First-principles data

MgHg2STeSe (P1) was studied in WC (remark: doubtful: it includes the strain energy of another functional's geometry), where its energy of mixing from MgHg2STe2 and MgHg2SSe2 in the Cm structure equals -7.932 meV/atom.